Computed values

## clean Cu(111), reaction [C4H9S]* + CoCp2 → C5H5* + [C4H9S]Co(C5H5) (CoCp2 = bis(cyclopentadienyl)cobalt) at a full inhibitor layer of butanethiol (bound by BuSH → C4H9S* + ½ H2; 6.1 per nm²), less one molecule per cell,, 1.48 nm² supercell
optB88-vdW//r2SCAN+rVV10 results
remark: not checked against measurements; a lower path may exist; an inhibitor lifts off the surface, over an unknown barrier; an unconfirmed saddle
TS energy relative to separated reactants: 1.99 eV
activation energy from the adsorbed state: 2.69 eV

## amorphous SiO2 with 4.1 OH per nm², reaction O-H* + Hf(MeCp)2Me(OMe) → O-Hf(MeCp)2Me* + MeOH (Hf(MeCp)2Me(OMe) = methoxo(methyl)bis(methylcyclopentadienyl)hafnium) at a full inhibitor layer of bis(dimethylamino)dimethylsilane (bound by SiMe2(NMe2)2 + H* → SiC4H12N* + C2H7N; 2.1 per nm²), less one molecule per cell,, 1.45 nm² cell
ωB97M-V//r2SCAN+rVV10 results
remark: not checked against measurements; one patch of a glass that a learned potential made; the reference layer relaxed to a lower form; the slab has a lower form
TS energy relative to separated reactants: -0.37 eV
activation energy from the adsorbed state: 0.68 eV
shift of the transition-state energy by the inhibitor, inhibited less uninhibited surface, each at its best site: 0.55 eV
ΔE_rxn (separated reactants → adsorbed products): -0.75 eV
net reaction energy with reactants and products at infinite separation: -0.62 eV

## amorphous Al2O3 with 7.2 OH per nm², reaction O-H* + MoOF4 → O-MoOF3* + HF at a full inhibitor layer of aniline (bound by aniline + OH* → C6H6N* + H2O; 4.5 per nm²), 1.11 nm² cell
HSE06-D3(BJ)//r2SCAN+rVV10 results
remark: not checked against measurements; from a constrained structure, not a true saddle; its electronic state is in doubt; one patch of a glass that a learned potential made; the slab has a lower form; the true top may be higher
TS energy relative to separated reactants: 1.57 eV
activation energy from the adsorbed state: 1.91 eV
shift of the transition-state energy by the inhibitor, inhibited less uninhibited surface, each at its best site: 2.89 eV

## a-TiO2 (4.1 OH/nm²), reaction O-H* + TiCl4 → O-TiCl3* + HCl at a full inhibitor layer of bis(dimethylamino)dimethylsilane (bound by SiMe2(NMe2)2 + H* → SiC4H12N* + C2H7N; 2.0 per nm²), 1.46 nm² supercell
HSE06-D3(BJ)//r2SCAN+rVV10 results
remark: not checked against measurements; from a constrained structure, not a true saddle; one patch of a glass that a learned potential made; the products lie above the transition state
TS energy relative to separated reactants: -0.40 eV
shift of the transition-state energy by the inhibitor, inhibited less uninhibited surface, each at its best site: 0.90 eV

## clean Ru(0001), reaction Hf(MeCp)2Me(OMe) → C14H19HfO* + H* (by C-H scission; Hf(MeCp)2Me(OMe) = methoxo(methyl)bis(methylcyclopentadienyl)hafnium) at a full inhibitor layer of bis(dimethylamino)dimethylsilane (bound by SiMe2(NMe2)2 → SiC6H17N2* + ½ H2; 1.9 per nm²), less one molecule per cell,, 1.57 nm² supercell
rev-vdW-DF2//r2SCAN+rVV10 results
remark: not checked against measurements
TS energy relative to separated reactants: -0.60 eV
activation energy from the adsorbed state: 0.55 eV
shift of the transition-state energy by the inhibitor, inhibited less uninhibited surface, each at its best site: 1.13 eV
ΔE_rxn (separated reactants → adsorbed products): -1.34 eV

## Si28B24N54C8H10 model of amorphous SiBCN with 8 at.% hydrogen, reaction B-C + H2 → B-H + H-C of one molecule with one B-C bond, min. found across such bonds
rev-vdW-DF2 on r2SCAN+rVV10 geometries results
remark: barely checked against measurements; the glass is a bond-switching model; this glass's gap and easiest reactions may be those of defects; probably about 0.2 eV too low, to judge by coupled cluster on molecules
saddle-point energy (isolated molecule + pristine glass taken as zero): 0.54 eV

## α-AlF3(11-20), ligand transfer F* + TiCl4 → Cl* + TiFCl3, which hands Cl to a top Al atom (originally bonded to 5 F), 1.39 nm² surface cell
r2SCAN+rVV10 results
remark: this method missed its lab check on barriers; a higher saddle may lie on the way; a lower path may exist
TS energy relative to separated reactants: -1.22 eV
barrier for the reverse step, starting from the adsorbed products: 0.45 eV
overall activation energy with desorption included, taken as the largest climb from any state to a later one: 1.73 eV

## a-HfO2 (6.7 OH/nm²), reaction O-[C3H9Si]* + Hf(NEtMe)4 → O-Hf(NEtMe)3* + [C3H9Si]NEtMe (Hf(NEtMe)4 = tetrakis(ethylmethylamido)hafnium) at a full inhibitor layer of (dimethylamino)trimethylsilane (bound by SiMe3(NMe2) + H* → SiC3H9* + C2H7N; 2.5 per nm²), 1.19 nm² supercell
HSE06-D3(BJ)//r2SCAN+rVV10 results
remark: not checked against measurements; one patch of a glass that a learned potential made
TS energy relative to separated reactants: 2.20 eV
activation energy from the adsorbed state: 3.28 eV
ΔE_rxn (separated reactants → adsorbed products): 0.18 eV
net reaction energy with reactants and products at infinite separation: -0.64 eV